According to sX-LDA, the (001) surface plane of strontium cadmium oxide (Sr2CdO3) in #71 (10.4 Å film) (remark: doubtful: it includes the strain energy of another functional's geometry) has a γ_surf of 1.32 J m⁻².
At the LDA (VWN) level, a (101)-oriented slab of BaMg intermetallic (about 12 Å thick) shows a mean density of states in a window of roughly ±0.2 eV centred on EF of 1.064 states/eV per atom.
At the r2SCAN level, neutral interstitial Cl (Cl_i) in Sb3O4Cl in #13 (32-atom cell, from the pure elements) shows a defect formation enthalpy ΔHf of 1.73 eV.
At the r2SCAN level, Cu substituting for Au in HfAuIn in P-6m2 (1 in 12) shows an a-axis lattice constant of 4.665 angstrom, a cell parameter along the c axis of 3.158 angstrom, a ⟨d⟩ from the doped site to its 3 NNs of 2.590 angstrom and a lattice volume change on a per-atom basis of -0.493 %.
At the v2-sregTM level, tungsten aluminum oxide (WAlO4) in #65 shows a mean density of states in a window of roughly ±0.4 eV centred on EF of 0.184 states/eV per atom.
According to SCAN+rVV10, tantalum niobium phosphide (TaNbP4) in #2 (remark: doubtful: it includes the strain energy of another functional's geometry) has a heat of formation of -0.74 eV per atom.
According to PBEsol, Sn substituting for In in Zr2Pd2Ag2InAl in P-4m2 (1 in 4) has a mean density of states in a window of roughly ±0.4 eV centred on EF of 0.381 states/eV per atom.
According to PBEsol, Cr substituting for W in triclinic CuWO4 in P-1 (1 in 4) (remark: not the ground state; doubtful: the moment doesn't fit the electron count, so bands are partly filled on this k-mesh) has a mean density of states in a window of roughly ±0.4 eV centred on EF of 0.251 states/eV per atom, a spin polarization near the Fermi level of -11.76 %, a net magnetic moment of the simulation cell (spin only) of 1.811 μ_B and a largest local spin magnetic moment μ_spin of 0.569 μ_B.